Simulation summary

pristine Cu(111), H2 adsorbed on a full inhibitor layer of 3-hexyne (bound by hexyne → C6H9* + ½ H2; 2.7 per nm²), at a gas pressure of 10 Pa, in a 1.48 nm² simulation cell
functional: transition-state theory on optB88-vdW//r²SCAN+rVV10
remark: r2SCAN+rVV10 missed its lab check on layers' densities and losses
log10(θ) at adsorption-desorption equilibrium for the intact molecule, 250 °C, reactions ignored: -8.3

Al(N(CH3)2)2F → Al(N(CH3)2)2 + F (all species adsorbed, Al3Ta(110), Al termination)
functional: harmonic transition-state theory on optB88-vdW//rev-vdW-DF2
remark: the same calculation in rev-vdW-DF2 missed its lab check on barriers
log10 of the forward rate constant in s⁻¹ at 200 °C: 4.9
log10 of the forward rate constant in s⁻¹ at 300 °C: 6.4
log10 of the forward rate constant in s⁻¹ at 400 °C: 7.5
common logarithm of the rate constant of the back reaction in s⁻¹ per site, at 300 °C and unit coverages: 12.4
log10 of the reaction probability per gas-surface collision at 300 °C: 0.0

Cu(111) (clean) vs. a-SiO2 (4.1 OH nm⁻²), initial uptake of (cyclopentadienyl)tris(dimethylamido)hafnium after the inhibitor benzotriazole (100 Pa; a layer with a one-molecule gap in each cell wherever it stays), gas-phase precursor at a pressure of 10 Pa
functional: transition-state theory on rev-vdW-DF2//r²SCAN+rVV10 (no better than guessing on published processes)
remark: this method missed its lab check on sticking probabilities; first steps on ideal surfaces, not a film's selectivity; one patch of a glass that a learned potential made; the slab has a lower form; this approach missed its lab check on selectivity; uptake on Cu(111) is rough; uptake on SiO2 is rough
log10 uptake rate on Cu(111) minus log10 uptake rate on SiO2 at 150 °C: -25.4
log10 uptake rate on Cu(111) minus log10 uptake rate on SiO2 at 250 °C: -20.1
log10 uptake rate on Cu(111) minus log10 uptake rate on SiO2 at 350 °C: -16.5

tetragonal rutile tin dioxide, nitrogen incorporated on the oxygen sublattice, charge 0, spin 1/2, about C2v symmetry, nucleus: O with 3 Sn at 2.06 to 2.07 Å, 2.93 Å from the atom with the most spin, mean of 4 alike, the higher in isotropic coupling's size of 2 such
functional: HSE06
¹⁷O HFC principal value Aii (lowest in magnitude): -0.10 MHz
¹⁷O A-tensor eigenvalue of intermediate magnitude: -0.36 MHz
largest-magnitude principal value of the ¹⁷O hyperfine tensor: -7.46 MHz
core contribution to the ¹⁷O Fermi contact term: 1.60 MHz

amorphous 1:3:2 indium-gallium-zinc oxide, O atom (neighbours Ga at 1.86 Å (which has 3 O), Ga at 1.88 Å (4 O), In at 2.23 Å (5 O); 3.09 Å from the defect) at an O vacancy (charge +1; the missing O was bonded to 1 In, 1 Ga and 1 Zn; nearest metals Ga at 1.7 Å, Zn at 2.0 Å, In at 2.5 Å, Ga at 3.1 Å and In at 3.4 Å)
functional: LAK on r²SCAN geometries
remark: not checked against measurements; a learned potential made the glass; this form is never the stable one in HSE06
¹⁷O a_iso: -53.1 MHz
principal ¹⁷O HFCC (smallest in magnitude): -38.9 MHz
¹⁷O hyperfine tensor eigenvalue of second-largest magnitude: -39.4 MHz
largest-magnitude principal value of the ¹⁷O hyperfine tensor: -81.0 MHz

Cu2O (space group Pn-3m), interstitial H next to interstitial H, charge 0, C1 symmetry, local vibrational mode: the 6th highest of 6 found about its light atoms, mostly of atoms other than the defect's H and H, in a phonon gap
functional: r²SCAN
remark: the structure may be metastable in r2SCAN; the defect has a further local mode, which wasn't calculated
squared amplitude of the normalised mass-weighted eigenvector on one O atom at a distance of 0.98 Å from the defect H: 0.51
fraction of the mode's kinetic energy on a nearby Cu atom (larger contribution of 2 such atoms): 0.20
mode kinetic energy fraction on the smaller contributor of 2 nearby Cu atoms: 0.05
fraction of the mode's kinetic energy on a nearby O atom: 0.05
mode KE fraction carried by the defect H closest to O: 0.04

a free-standing (101) film of 2 cation layers cut from tetragonal (P42/nmc) ZrO2, indexed on a 3.6 × 3.6 × 5.2 Å cell, with 4 × (O replaced by 2 F) on each face per 45 Å² cell
functional: r²SCAN+rVV10
remark: not checked against measurements; the film left that phase as it relaxed, and what it became depends on the search; the phase may yet survive in DFT
interlayer relaxation between cation layers 1 and 2 relative to the bulk (numbered from the surface, averaged over both faces): 25.8 %

surface reaction TiF2(ads) + H(ads) → TiF(ads) + HF(ads) on Si-terminated C49 TiSi2(021) (a < c < b setting)
functional: r²SCAN+rVV10//rev-vdW-DF2
remark: the same calculation in rev-vdW-DF2 missed its lab check; the surface itself rearranges; the saddle is only one stage's, and another may be higher; DFT didn't follow the whole path
activation energy relative to the separately adsorbed reactants: 1.89 eV

NiSi2(001)/Pca2_1-HfO2(001)/NiSi2(001) junction in short circuit with Ni termination of both electrodes, monodomain ferroelectric 8 cation layers thick, NiSi2 (CaF2 structure) constrained to its in-plane lattice, abrupt interfaces, polarization with respect to Fm-3m fluorite
functional: PBEsol on r²SCAN+rVV10 geometries
remark: the same calculation in HSE06 missed its lab check; the electrode is strained by up to 6.7%
electron SBH at the interface on the tail side of the polarization vector: 2.52 eV
n-type SBH (polarization into the interface): 2.64 eV
p-type Schottky barrier with polarisation pointing away from the interface: 1.88 eV
hole Schottky barrier height with polarization pointing toward the interface: 1.76 eV

homogeneous gas-phase protolytic reaction between RhCl(CO)2 and HI producing RhI(CO)2 and HCl
functional: ωB97X-D3(BJ)
bond length r(Rh–Cl) (reactant 1, reacting bond): 2.24 Å
BO_Mayer(Rh–Cl) of the reacting bond in reactant 1: 0.84
q_Hirshfeld(Rh) in the first reactant: 0.27 e
internuclear distance of the reacting H–I bond in the second reactant: 1.61 Å
second-reactant Mayer bond order for the H–I bond that undergoes reaction: 0.99

free pair of neutral hydrogen and tantalum atoms, different orbitals for different spins, lowest state found
functional: scalar-relativistic LDA
remark: unlike r2SCAN's
excess of α over β electrons at an interatomic distance of 0.35 Å: 4
excess of α over β electrons at an interatomic distance of 0.4 Å: 4
excess of α over β electrons at an interatomic distance of 0.9 Å: 2
excess of α over β electrons at an interatomic distance of 1 Å: 2
excess of α over β electrons at an interatomic distance of 1.1 Å: 2
excess of α over β electrons at an interatomic distance of 1.2 Å: 2

amorphous In-Ga-Zn oxide (In:Ga:Zn = 3:1:2), O atom (bonded to 2 In and 2 Zn at 1.96 to 2.22 Å), defect-free, quenched sample 4
functional: r²SCAN
remark: such values missed their lab check; a learned potential made the glass
¹⁷O QCC (C_Q): -1.28 MHz
asymmetry parameter η of the electric field gradient tensor: 0.41

heavily doped InGaZnO4 (R3m) in which 3.1×10²¹ tantalum atoms per cm³ replace 25% of the gallium atoms, Ga and Zn on separate crystal planes, periodically arranged neutral dopants, cell fixed to the undoped r2SCAN one, spin-orbit interaction omitted
functional: TASK on r²SCAN geometries
remark: the same calculation in HSE06 missed its lab check
optical effective mass along the c axis (undoped host, rigid bands, same electron concentration): 1.07 m₀
optical effective mass for E ⊥ c (pure host, rigid bands, equal electron count): 0.549 m₀

β-Si3N4(0001) with 6.0 NH2 and 6.0 NH per nm², band of the skeletal bend at CH bonded to two C and Hf (mixed with the skeletal bend at Hf bonded to five C and three N; bend of CH bonded to two C and Hf; the higher in wavenumber of 2 such; 2 modes per cell) at the reacting site after the step N-H* + HfCp(NMe2)3 → N-Hf(C5H5)(NMe2)2* + HNMe2, 1.5 nm² cell
functional: r²SCAN+rVV10
remark: the product may have lower forms
contribution of the assigned motion to the band: 56 %

fcc Cu(001) / bcc W(001) junction, from bottom to top, interface supercell of 8:5 surface cells, strain no more than 0.5%, close-packed rows 18° off those of the crystal before
functional: RPBE
remark: the same calculation in r2SCAN missed its lab check; an idealized interface
work of adhesion between the lower Cu and the upper W: 2.88 J/m^2

monoclinic hafnium oxide (space group P21/c, No. 14), tantalum in an interstitial position, charge -2, spin 1/2, about C1 symmetry, nucleus: O with 4 Hf at 2.15 to 2.27 Å and 1 Ta at 2.22 Å, 2.22 Å from the atom with the most spin
functional: DD-PBE0 on HSE06 geometries
remark: this charge is never the stable one
¹⁷O hyperfine coupling (Axx + Ayy + Azz)/3: -5.99 MHz
anisotropic ¹⁷O hyperfine coupling constant b (A∥ = a + 2b): -2.18 MHz
spin-up minus spin-down electron count in the atom's Voronoi cell: 0.035 electrons

amorphous Ga-Zn oxide (Ga:Zn = 1:1), O vacancy (charge +1; the missing O was bonded to 2 Ga and 1 Zn; nearest metals Zn at 1.9 Å, Ga at 2.1 Å, Ga at 2.3 Å, Ga at 3.2 Å and Zn at 3.2 Å)
functional: HSE06
remark: not checked against measurements; a learned potential made the glass; it may ionize in a larger cell
E(q) − [E(q+1) + E(q−1)]/2 (positive means charge state q is never stable): 1.04 eV

hydroxylated (101) surface of α-cristobalite SiO2, 4.9 OH nm⁻², all single silanols, reaction O-H* + ZrCp(NMe2)3 → O-Zr(C5H5)(NMe2)2* + HNMe2 (first ligand exchange), A = 1.63 nm² per surface cell
functional: HSE06-D3(BJ)//r²SCAN+rVV10
remark: r2SCAN+rVV10 missed its lab check on barriers; a barrierless path may exist; a higher saddle may lie on the way; the saddle covers only a later part of the step
activation barrier from the start of the path: 0.22 eV
TS energy vs. separated reactants: -1.12 eV
reverse activation energy from the adsorbed products: 0.31 eV
overall activation energy, largest rise from any state to a later one, with desorption included: 0.22 eV

c-boron arsenide, zirconium incorporated on the boron sublattice, q = +1, with off-site relaxation of the zirconium atom
functional: r²SCAN
off-center displacement of Zr: 0.99 Å

AlN(0001), with NH2 on three in four of the top Al atoms and NH3 on the rest, tetrakis(ethylmethylamido)hafnium adsorbed, 1.00 nm² cell
functional: transition-state theory on rev-vdW-DF2//r²SCAN+rVV10
remark: not checked against measurements; crowded by its periodic images; the polar slab has an unscreened field
activation energy of non-dissociative desorption at 250 °C (Arrhenius): 0.78 eV
log10 of the first-order rate constant for molecular desorption in s⁻¹ at 150 °C: 10.6
log10 of the first-order rate constant for molecular desorption in s⁻¹ at 250 °C: 12.4

gallium oxide (space group C2/m, No. 12), brittle cleavage parallel to the (-111) crystallographic plane, β-Ga2O3 type, monoclinic angle 104°, a > c > b
functional: r²SCAN
remark: this method missed its lab check; leaves out plastic flow and lattice trapping
ideally brittle (Griffith) mode I toughness, minimised over crack front orientation: 0.83 MPa m^0.5
ideally brittle (Griffith) mode I toughness, maximised over crack front orientation: 0.87 MPa m^0.5

InCl3⁺ + AsH3 + 2e⁻ channel in electron ionization of gas-phase InCl3(AsH3)
functional: r²SCAN-D4//ωB97X-D3(BJ)
remark: not checked against measurements
0 K thermochemical limit for the reaction: 11.36 eV

Si(001)-2×1 with all other surface sites capped by H, band of the bend of GeH bonded to Ge and two Si (2 modes per cell) at the reacting site after the step GeH4(g) → GeH3* + H* (at the two atoms of one dimer (bare Ge and bare Ge)), in-plane cell area of 2.4 nm²
functional: r²SCAN+rVV10
remark: the product may have lower forms
intensity-weighted average harmonic wavenumber: 573 cm⁻¹
ω_harm (D in place of H): 409 cm⁻¹

MgF2(110), reaction Mg* + 2 F* + Hacac(g) → Mg vacancy + MgF(acac)(g) + HF(g) at a top Mg atom (originally bonded to 5 F), 1.58 nm² cell
functional: RPBE//r²SCAN+rVV10
remark: r2SCAN+rVV10 missed its lab check on which materials etch
net reaction energy per atom removed: 3.68 eV